With PBEsol with the coupling to phonons, we obtain for CaCu2 (space group Imma) an electronic specific heat coefficient γ of 3.09 mJ/(mol K²).
With r2SCAN, we obtain for K3PtH6 (space group Cmmm) a highest zone-centre vibrational wavenumber excluding the longitudinal-optical (LO) shift of 2180 cm^-1, a wavenumber of the softest optical phonon of 45 cm^-1 and a frequency of H vibrating in phase with its periodic images of 1187 cm^-1.
With a learned potential, we obtain for cubic LiMgPdAl (space group F-43m) (pair: Al Mg) a lowest antisite-pair formation energy from a machine-learning interatomic potential of 0.11 eV and a relative energy of the lowest alternative ordering in a small cell (MLIP) of 6 meV per atom.
Calculations on orthorhombic Th<sub>2</sub>(CN<sub>2</sub>)N<sub>2</sub> (space group Cmce) with PBEsol yield a total (electronic + ionic) dielectric constant of 24.2.